DFT results

At the DD-r²SCAN level, tantalum replacing hafnium (Ta_Hf) in hafnium oxide (HfO2) in Pca21 (net spin 2 μB at charge -1 and 1 μB at charge -2) (remark: one charge is never the lowest (negative U); such values missed their lab check) shows an E(q = -1, Req of q = -2) − E(q = -1, Req of q = -1) of 1.86 eV, a Huang–Rhys factor in charge state -1, starting from the geometry of charge state -2 of 75, a ħΩ (charge -1, -1/-2 configuration coordinate) of 22 meV, a ħΩ (charge -2, -1/-2 configuration coordinate) of 23 meV and a spectral width of the emission at T = 0 K (h⁺ capture, initial q = -2) of 0.47 eV.
At the r²SCAN level, interstitial titanium (Ti_i) in β-silicon nitride (net spin 1 μB at charge -1 and 0 μB at charge -2) (remark: one charge is never the lowest (negative U); such values missed their lab check) shows an E(q = -1, Req of q = -2) − E(q = -1, Req of q = -1) of 1.21 eV, a Huang–Rhys factor in charge state -1, starting from the geometry of charge state -2 of 24, a ħΩ (charge -1, -1/-2 configuration coordinate) of 44 meV, an E(q = -2, Req of q = -1) − E(q = -2, Req of q = -2) of 0.99 eV, a Huang–Rhys factor in charge state -2, starting from the geometry of charge state -1 of 19 and a ħΩ (charge -2, -1/-2 configuration coordinate) of 44 meV.
According to HISS, niobium on a lattice site (Nb_Si) in silicon-I (net spin 1 μB at charge 0 and 2 μB at charge -1) (remark: such values missed their lab check) has an E(q = 0, Req of q = -1) − E(q = 0, Req of q = 0) of 0.03 eV, a Huang–Rhys factor in charge state 0, starting from the geometry of charge state -1 of 1.2, a ħΩ (charge 0, 0/-1 configuration coordinate) of 28 meV, an E(q = -1, Req of q = 0) − E(q = -1, Req of q = -1) of 0.03 eV, a Huang–Rhys factor in charge state -1, starting from the geometry of charge state 0 of 1.2 and a ħΩ (charge -1, 0/-1 configuration coordinate) of 28 meV.